Computed values

Calculations on the gas-phase dissociative electron attachment e⁻ + Si(SiMe3)Cl2 → SiCl2 + SiMe3⁻ with ωB97M-V//ωB97X-D3(BJ) (remark: not checked against measurements) yield a thermodynamic threshold (T = 0 K) of 0.77 eV.

Calculations on the gas-phase dissociative electron attachment e⁻ + SnH3(NHtBu) → SnH2(NHtBu)⁻ + H with ωB97M-V//ωB97X-D3(BJ) (remark: not checked against measurements) yield a thermodynamic threshold (T = 0 K) of 1.19 eV.

With B2GP-PLYP-D3(BJ)//ωB97X-D3(BJ), we obtain for the gas-phase dissociative ionization e⁻ + Cu(NH2)(acac) → Cu(NH2)⁺ + acac + 2 e⁻ (acac: acetylacetonato) (remark: not checked against measurements) a thermodynamic threshold (T = 0 K) of 10.61 eV.

With ωB97M-V//ωB97X-D3(BJ), we obtain for the gas-phase dissociative ionization e⁻ + InHMe → InH⁺ + CH3 + 2 e⁻ (remark: not checked against measurements) a thermodynamic threshold (T = 0 K) of 9.17 eV.

With CCSD(T)//ωB97X-D3(BJ), we obtain for the gas-phase dissociative ionization e⁻ + tmeda → CH3NCH2CH2N(CH3)2⁺ (rearranged) + CH3 + 2 e⁻ (parent molecule: tetramethylethylenediamine) a thermodynamic threshold (T = 0 K) of 8.05 eV.

With ωB97M-V//ωB97X-D3(BJ), we obtain for the gas-phase ion-pair formation e⁻ + HiPr-fmd → iPr-fmd⁺ (rearranged) + H⁻ + e⁻ (parent molecule: N,N'-diisopropylformamidine) (remark: not checked against measurements) a thermodynamic threshold (T = 0 K) of 8.93 eV.

Calculations on the gas-phase ion-pair formation e⁻ + Ru(OMe) → Ru⁺ + OCH3⁻ + e⁻ with PBE0-D3(BJ)//ωB97X-D3(BJ) (remark: not checked against measurements; an atom's spin-orbit lowering may be too small) yield a thermodynamic threshold (T = 0 K) of 8.57 eV.

With r2SCAN-D4//ωB97X-D3(BJ), we obtain for the F⁻ + CHFC⁺ ion-pair channel of gas-phase CHF=CF under electron impact (parent molecule: 1,2-difluorovinyl radical) (remark: not checked against measurements) a thermodynamic threshold (T = 0 K) of 12.25 eV.

Calculations on gas-phase negative ion formation via e⁻ + SiH2ClBr → SiH2Br⁻ + Cl with ωB97M-V//ωB97X-D3(BJ) (remark: not checked against measurements) yield a thermodynamic threshold (T = 0 K) of 2.65 eV.

With PBE0-D3(BJ)//ωB97X-D3(BJ), we obtain for the gas-phase electron-impact dissociative ionization e + TaHF → TaH⁺ + F + 2e (remark: not checked against measurements; a ground state's spin is unsure) a thermodynamic threshold (T = 0 K) of 13.57 eV.

With CCSD(T)//ωB97X-D3(BJ), we obtain for the gas-phase dissociative ionization e⁻ + ScHEt2 → ScHEt + C2H5⁺ + 2 e⁻ (remark: not checked against measurements) a thermodynamic threshold (T = 0 K) of 11.12 eV.

With PBE0-D3(BJ)//ωB97X-D3(BJ), we obtain for the gas-phase dissociative electron attachment e⁻ + CF3CH2CH3 → CH3CHCF3 + H⁻ (parent molecule: 1,1,1-trifluoropropane) (remark: not checked against measurements) a thermodynamic threshold (T = 0 K) of 3.52 eV.

With B2GP-PLYP-D3(BJ)//ωB97X-D3(BJ), we obtain for the gas-phase dissociative ionization e⁻ + MoO2Cl2(SMe2) → MoO2Cl(SMe2) + Cl⁺ + 2 e⁻ (remark: not checked against measurements) a thermodynamic threshold (T = 0 K) of 16.45 eV.

Calculations on the gas-phase dissociative ionization e⁻ + MoMeCl → MoCl + CH3⁺ + 2 e⁻ with ωB97M-V//ωB97X-D3(BJ) (remark: not checked against measurements) yield a thermodynamic threshold (T = 0 K) of 12.06 eV.

With PBE0-D3(BJ)//ωB97X-D3(BJ), we obtain for the electron-impact fragmentation of SiOF(OH) gas into the cation SiF(OH)⁺ and the atomic anion O⁻ (remark: not checked against measurements) a thermodynamic threshold (T = 0 K) of 13.73 eV.

With r2SCAN-D4//ωB97X-D3(BJ), we obtain for the reaction VBr(g) + e⁻ → V⁺(g) + Br⁻(g) + e⁻ (remark: not checked against measurements) a thermodynamic threshold (T = 0 K) of 7.40 eV.